Simulation summary

We ran transition-state theory on rev-vdW-DF2//r2SCAN+rVV10 on the reaction [CH3O]* + Ru(tmm)(CO)3 → [CH3O]Ru(tmm)(CO)2* + CO (Ru(tmm)(CO)3 = tricarbonyl(trimethylenemethane)ruthenium) at a full inhibitor layer of trimethoxy(phenyl)silane (bound by SiPh(OMe)3 → SiC8H11O2* + CH3O*; 1.1 per nm²) on bare TiN(100) (1.78 nm² cell, gas at 10 Pa) (remark: not checked against measurements; with estimated vibrations) and found that its Arrhenius activation energy for desorption of the gaseous product at 250 °C is 0.60 eV and its log10 k$_{des}$ (k$_{des}$ in s⁻¹) for the gaseous product at 250 °C is 10.3.
When the reaction OH* + Si(OH)(OtBu)3 → C12H27O4Si* + H2O (Si(OH)(OtBu)3 = tris(tert-butoxy)(hydroxy)silane) at a full inhibitor layer of (dimethylamino)trimethylsilane (bound by SiMe3(NMe2) + H* → SiC3H9* + C2H7N; 0.7 per nm²) on methylated amorphous SiO$_{2}$ with 2.8 Si-CH$_{3}$/nm² and 1.4 OH/nm² (model of SiOCH) (A = 1.45 nm², P = 10 Pa) is calculated with transition-state theory on HSE06-D3(BJ)//r2SCAN+rVV10 (remark: not checked against measurements; one patch of a glass that a learned potential made; the slab may have a lower form; with estimated vibrations), the Arrhenius activation energy of the reaction from the adsorbed state at 250 °C is 1.76 eV, the log10 of the first-order rate constant for reaction of the adsorbed species, in s⁻¹, at 250 °C is -4.8, the common logarithm of the rate coefficient for the reverse process (per second) at 250 °C is 9.6 and the base-10 logarithm of the reactive sticking coefficient, 250 °C is -16.0.
We ran rev-vdW-DF2//r2SCAN+rVV10 on tricarbonyl(trimethylenemethane)ruthenium adsorbed on a full inhibitor layer of octylphosphonic acid (bound by OctPO3H2 → PC8H18O3* + ½ H2; 5.7 per nm²), less one molecule per cell, on bare Ru(0001) (1.57 nm² cell) (remark: not checked against measurements; the reference layer relaxed to a lower form) and found that its molecular ΔE$_{ads}$ (negative for binding) is -0.55 eV.
We ran HSE06-D3(BJ)//r2SCAN+rVV10 on the reaction O-H* + Hf(NMe2)4 → O-Hf(NMe2)3* + HNMe2 (Hf(NMe2)4 = tetrakis(dimethylamido)hafnium) at a full inhibitor layer of 1-octanethiol (bound by OctSH + OH* → C8H17S* + H2O; 4.2 per nm²) on amorphous HfO2 with 6.7 OH per nm² (1.19 nm² cell) (remark: not checked against measurements; from a constrained structure, not a true saddle; one patch of a glass that a learned potential made) and found that its apparent barrier (transition state vs. separated reactants) is 4.21 eV, its ΔE‡ (from the adsorbed state) is 4.85 eV and its ΔE‡ shift of the TS level by the inhibitor (inhibited − uninhibited, best site on each) is 6.26 eV.